{"compound": "HfSc2Zr", "space_group": "R3m", "method": "DFT (r2SCAN)", "states at the Fermi level [per eV per atom]": 1.22}
{"compound": "FeGa8Y2", "space_group": "P4/mmm", "method": "DFT (r2SCAN)", "elastic constant (C11) [GPa]": 154, "elastic constant (C12) [GPa]": 29.7, "elastic constant (C13) [GPa]": 45.9, "elastic constant (C33) [GPa]": 153, "elastic constant (C44) [GPa]": 49.4, "elastic constant (C66) [GPa]": 45.3}
{"compound": "InSe6Ta3", "space_group": "P6_3/mcm", "method": "r2SCAN+rVV10", "reflectance (450 nm) [%]": 34, "reflectance (550 nm) [%]": 33, "reflectance (633 nm) [%]": 31, "reflectance (650 nm) [%]": 31}
{"compound": "Cd3Na4Se5", "space_group": "Pnma", "method": "r2SCAN+rVV10", "nearest neighbours (Cd–Se) [Å]": 2.62, "nearest neighbours (Na–Se) [Å]": 2.82}
{"compound": "Bi2GeSe4", "space_group": "R-3m", "method": "r2SCAN+rVV10", "electron mass (in the ab plane) [m_e]": 0.15, "electron mass (along c) [m_e]": 0.89}
{"compound": "TaNb6Ir", "space_group": "Pm-3", "method": "DFT (r2SCAN)", "volume [Å³ per atom]": 17.7}
{"compound": "Na4PbS4", "space_group": "P-421c", "method": "DFT (r2SCAN)", "field gradient Vzz (S) [×10²¹ V/m²]": 16.6, "field gradient's asymmetry (S)": 0.11, "quadrupole coupling size (S) [MHz]": 27.9, "highest NQR line (S) [MHz]": 14.0}
{"compound": "FeNi", "space_group": "Pnma", "method": "DFT (r2SCAN)", "nearest neighbours (Fe–Ni) [Å]": 2.42}
{"compound": "GeMn2V", "space_group": "Fm-3m", "method": "DFT (r2SCAN)", "volume [Å³ per atom]": 13.9}
{"compound": "RbCu4P2", "space_group": "R-3m", "method": "DFT (r2SCAN)", "nearest neighbours (Cu–P) [Å]": 2.30, "nearest neighbours (Rb–P) [Å]": 3.48}
{"compound": "CoRh2Pt6", "space_group": "C2/m", "method": "DFT (r2SCAN)", "field gradient Vzz (Co) [×10²¹ V/m²]": 5.47, "field gradient's asymmetry (Co)": 0.23, "quadrupole coupling size (Co) [MHz]": 55.6, "highest NQR line (Co) [MHz]": 11.8, "field gradient Vzz (Rh) [×10²¹ V/m²]": 1.94, "field gradient's asymmetry (Rh)": 0.81}
{"compound": "Cd3MnBr8", "space_group": "R-3m", "method": "r2SCAN+U+rVV10", "net magnetic moment [μB per atom]": 0.00}